First-principles data

Within HSE, ZrTiTa2Si8 [Amm2] is found to have a DOS within ~0.4 eV of EF of 0.342 states/eV per atom.
Within rev-vdW-DF2, rock-salt SrPo (1 1 0) (11.9 Å film) is found to have a calculated Eg of 0.86 eV.
Hg substituting for Cd (site 1 of 2) in Cd3ZnTe4 [I-42m] (1 in 12) was studied in RS-DDH, where its calculated largest gap near EF equals 1.308 eV and its calculated HOMO-LUMO energy gap ΔEHL equals 1.308 eV.
TiFeAs [P-62m] was studied in MACE-MPA-0 (machine-learned potential), where its E_form equals -0.69 eV per atom.
Neutral antisite silver on the zirconium sublattice in CsRbAg2ZrTe4 [P2] (36-atom cell, from the pure elements) was studied in r²SCAN, where its E_f equals 4.96 eV.
Within PET-OMAD-S (machine-learned potential), substitutional indium on the silicon site in Y6Si2SbTe3 [P-1] (1 in 6) is found to have an energy of substitution of 1.56 eV.
Substitutional calcium on the scandium site in ScInGe2O7 [C2] (1 in 4) was studied in SOGGA (remark: doubtful: it includes the strain energy of another functional's geometry), where its energy of substitution equals 3.65 eV.
Within GGA-PBEsol, a neutral oxygen-site vacancy in Sr2FeTaO6 [Fm-3m] (30-atom cell, from the pure elements) (remark: not the ground state) is found to have an E_f of 4.06 eV.